Calculations on Cd3Pr (space group R-3m) (+1% biaxial strain in the (0001) plane) with PBE (remark: doubtful) yield an electronic density of states near the Fermi level (within about 0.4 eV) of 1.367 states/eV per atom.